Calculated properties

| compound | symmetry | case | theory | remark | surface formation energy [J m-2] |
|---|---|---|---|---|---|
| IrAu₂Zn₅ | I4/mmm | (100) slab, 6.0 Å film | GGA-PBEsol | doubtful: the cells may differ in a second way, such as a distortion that only some of them made, so their differences needn't come from the stated change | 1.33 |
| HfNb₂B₄ | Immm | (100) slab, 7.9 Å film | PET-OMAD-S (machine-learned potential) | - | 3.46 |
| Mg3Hf3Zr | P63/m | (0001) surface, 4.9 Å film | r2SCAN meta-GGA | - | 1.29 |
| CoPd₅ | Cmmm | (100) slab, 7.6 Å film | r2SCAN meta-GGA | - | 1.74 |
| CaNiAl | Pbcm | (010) slab, 3.7 Å film | SevenNet-l3i5 (machine-learned potential) | - | 1.23 |
| Ag4Cu3Al | R3m | (11-20) surface, 5.6 Å film | SG4 | doubtful: it includes the strain energy of another functional's geometry | 1.29 |
| MnRhTe | F-43m | (110) surface, 10.7 Å film | PET-OMat-S (machine-learned potential) | - | 0.80 |
| Pd₇Au₃ | C2/m | (110) slab, 7.6 Å film | GGA-PBEsol | - | 1.82 |
| Zr₂N₂Se | P6₃/mmc | (101̄1) slab, 12.2 Å film | r²SCAN+rVV10 | - | 2.00 |
| CsSrBi | P4/nmm | (101) slab, 9.6 Å film | DFT-LDA | doubtful: it includes the strain energy of another functional's geometry | 0.34 |
| TaWN₂ | Cmc2₁ | (110) slab, 12.2 Å film | r²SCAN+D3(BJ) | - | 2.79 |
| L12 PuPd₃ | Pm3̄m | (111) slab, 7.0 Å film | MACE-MPA-0 (machine-learned potential) | - | 1.18 |